Relaxed structures from a DFT study of cleavage through a sheet of V on Ir sites in the (111) plane of Ir (Fm-3m); 3.91 V per nm² or 1 per 4 primitive cells of the plane, neutral cell, cut between atomic planes 2.22 Å apart

They can include metastable forms, forms that only their symmetry keeps from distorting, and reference structures, such as a clean host or a free molecule. Many lattices were held, and may come from another functional. Learned potentials proposed many of the starting structures, and made any amorphous part.

A slab (27 Ir and 1 V atoms, net moment 0.2 μB), relaxed in r2SCAN with the first 4 atoms held:
28
Lattice="5.4355 0 0 2.7177 4.7073 0 0 0 25.8" pbc="T T F"
Ir 1.359 0.784 12.907
Ir 4.077 0.784 12.907
Ir 2.718 3.138 12.907
Ir 5.436 3.138 12.907
Ir 1.359 0.784 6.298
Ir 4.077 0.785 6.302
Ir 2.719 3.137 6.302
Ir 5.435 3.137 6.302
Ir 2.719 1.569 8.462
Ir 5.435 1.569 8.462
Ir 4.077 3.921 8.462
Ir 6.795 3.922 8.463
Ir 1.359 2.354 10.673
Ir 4.077 2.353 10.682
Ir 2.717 4.706 10.673
Ir 5.437 4.706 10.673
Ir 2.718 1.569 15.144
Ir 5.436 1.569 15.144
Ir 4.077 3.922 15.144
Ir 6.795 3.922 15.081
Ir 0.013 0.007 17.376
Ir 2.706 0.007 17.376
Ir 1.359 2.339 17.376
Ir 4.077 2.353 17.375
V 1.359 0.784 19.48
Ir 4.077 0.803 19.513
Ir 2.735 3.128 19.513
Ir 5.419 3.128 19.513

A periodic cell of the crystal with a sheet of the guest (Ir27V), relaxed in r2SCAN:
{"group": "R-3m", "cell": {"a": 5.435, "c": 46.604}, "sites": [["Ir", "6c", 0, 0, 0.1429], ["Ir", "6c", 0, 0, 0.286], ["Ir", "6c", 0, 0, 0.4292], ["Ir", "9e", 0, 0.5, 0], ["Ir", "18h", 0.0001, 0.5, 0.5717], ["Ir", "18h", 0.0001, 0.5001, 0.8572], ["Ir", "18h", 0.0022, 0.5011, 0.7135], ["V", "3a", 0, 0, 0]]}
